DFT results

CoPt$_{3}$Ge$_{4}$ (space group Pm), biaxial ε$_{∥}$ = +1.5%, (001) plane | PBE | cell length a: 5.693 Å | b: 3.737 Å | unit cell dimension c: 6.065 Å | density ρ: 12.03 g/cm3 | mean nearest-neighbor separation: 2.461 Å | smallest first-neighbour distance of germanium: 2.423 Å